With GGA-PBEsol, we obtain for Au segregant at the Σ11 (113)[1-10] STGB in fcc Cu (one solute atom per 0.85 nm²) (remark: the same calculation in r2SCAN missed its lab check) a segregation energy at the most stable site, relative to a substitutional site in bulk Cu (negative = favorable segregation) of -0.26 eV. Calculations on a top Cu atom (originally bonded to 3 O) carrying 2 acnac (the surface has 2 H on its O atoms; acnac = 4-iminopent-2-en-2-olate) on CuO(111) at zero adsorbate coverage (1.39 nm² cell) with r²SCAN+rVV10 (remark: a state may be metastable; another spin state is close in energy; includes a change of distant moments; its electronic state is in doubt; r2SCAN+rVV10 distorts this crystal's cell) yield a q<sub>Bader</sub>(Cu) of 1.17 e, a total Bader charge of the ligands of -1.05 e, an outward atomic displacement of Cu of 2.51 Å, a shortest copper–surface bond length of 2.22 Å and a number of remaining Cu–surface bonds of 1. With PBEsol ΔSCF on r²SCAN+rVV10 geometries, we obtain for an F atom (in CF; bonded to C) of reacted CF2 (split into CF (on Si and Ti) and F (on Ti)) on bare C54-TiSi2(001) (coverage 0.64 per nm²) (remark: its lab check passed, but had no case like this; the thin slab distorts; the surface is metastable, as it has a lower form; other products may be lower) a F 1s binding energy (referenced to the Fermi level, calibrated to one measured line) of 685.48 eV. Calculations on the reaction MoO2(acac)2* → MoO2(acac)* + acac* on Mo(321) (acac: acetylacetonate) with RPBE//rev-vdW-DF2 (remark: this method puts whole depositions too far uphill) yield a reaction energy at infinite separation of the adsorbed species of -1.48 eV. Calculations on Sr on Ce's site in ceria (CeO2) in Fm-3m with DD-RSH-CAM yield a maximum stable charge state of 2 e and a lower limit of the stable charge states of -2 e. Calculations on the reaction Sr-O + NH3 → Sr-NH2 + H-O of one molecule with one Sr-O bond in a-SrTiO<sub>3</sub> (at one 2.61 Å bond picked for a low product, with the attacked Sr bonded to 8 O, and the leaving O to 1 Ti and 3 Sr at angles of 87°, 104° and 159° to the bond) with transition-state theory on r²SCAN+rVV10 (remark: not checked against measurements; a learned potential made the glass; other bonds change too; the attacked bond doesn't fully break; no tunnelling or back reaction) yield a log₁₀ A (pre-exponential factor A in s⁻¹, with zero-point correction, 25 °C) of 15.2, a log₁₀ A (pre-exponential factor A in s⁻¹, with zero-point correction, 400 °C) of 14.0 and a log₁₀ A (pre-exponential factor A in s⁻¹, with zero-point correction, 900 °C) of 13.7. Calculations on an adlayer of CO on Ir(100) (1.19 nm² cell) with rev-vdW-DF2 (remark: the surface itself rearranges; a forced packing, past saturation) yield a φ (coverage 18.5 nm⁻²) of 6.64 eV and an adsorbate Bader charge, averaged over the adlayer, at 18.5 adsorbates/nm² of -0.15 e. With GGA-PBEsol, we obtain for the band of the antisymmetric Ti-N stretch of N bonded to Mo and three Ti (mixed with the antisymmetric Ti-N stretch of NH bonded to three Ti; Mo-Cl stretch of Cl bonded to Mo; one mode per cell) at the reacting site after the step N-H* + MoO2Cl2 → N-MoO2Cl* + HCl on TiN(111) slab with a full monolayer of NH at the lattice sites of the next N layer (0.9 nm² cell) (remark: not checked against measurements; an idealized termination; the product may have lower forms; less sure, as it couples to atoms that were held) an IR intensity per cell from the dynamic dipole normal to the surface of 7.5 km/mol. With r²SCAN on HSE06 geometries, we obtain for the magnesium–phosphorus complex (Mg<sub>Si</sub>–P<sub>C</sub>) in 4H-SiC (4H polytype, charge +1, spin 1, on the quasi-cubic site of C and the quasi-cubic site of Si, about Cs symmetry, nucleus: Mg with 4 C at 2.02 to 2.44 Å and 1 P at 2.36 Å, part of the defect, 2.11 Å from the atom with the most spin) a magnesium-25 quadrupole coupling constant eQV_zz/h of -12.5 MHz and a Voronoi spin population of the atom of 0.092 electrons. Calculations on the reaction Se-Se + H2S → Se-SH + H-Se of one molecule with one Se-Se bond in a-GeSe<sub>2</sub> (at one 2.36 Å bond picked as typical, with the attacked Se bonded to 1 Se and 1 Ge, and the leaving Se to 1 Ge and 1 Se at an angle of 98° to the bond, before the molecule comes) with r²SCAN+rVV10 (remark: a learned potential made the glass) yield a partial charge of the attacked selenium from Bader analysis of -0.23 e and a Bader effective charge of the departing Se atom of -0.23 e. With DD-r²SCAN, we obtain for a substitutional strontium impurity at the hafnium site (Sr<sub>Hf</sub>) in o-HfO<sub>2</sub> in Pca2<sub>1</sub> (net spin 1 μB at charge -1 and 0 μB at charge -2) (remark: one charge is never the lowest (negative U); such values missed their lab check) an effective phonon energy ħΩ in charge state -1, along the -1/-2 configuration coordinate of 30 meV, a Franck–Condon energy E<sub>FC</sub> in final charge state -2, from the ground-state geometry of initial charge state -1 of 1.68 eV, a Huang–Rhys S of the final charge state -2 after a vertical transition at the geometry of charge state -1 of 48, an effective phonon energy ħΩ in charge state -2, along the -1/-2 configuration coordinate of 31 meV and a PL FWHM (0 K, electron capture, initial charge -1) of 0.63 eV. With PBEsol on r²SCAN geometries, we obtain for Nb interstitial in a-NbN (relaxed from the largest voids, mean over sites) (remark: the same calculation in r2SCAN missed its lab check; a learned potential made the glass; an estimate, as the glass settled further at some sites; the glass settled further at some sites; other atoms move most in some hops; single hops understate the barrier to diffusion) an E<sub>sol</sub>(TS) of the lowest-barrier hop, ref. bulk Nb of 1.58 eV.